When HfCl4 adsorbed on a full inhibitor layer of dichlorodimethylsilane (bound by SiMe2Cl2 + H* → SiC2H6Cl* + HCl; 2.8 per nm²) on amorphous SiO2 with 4.1 OH per nm² (1.45 nm² cell) is calculated with ωB97M-V//r²SCAN+rVV10 (remark: not checked against measurements; one patch of a glass that a learned potential made; the slab has a lower form), the molecular adsorption energy (negative if bound) is -0.58 eV.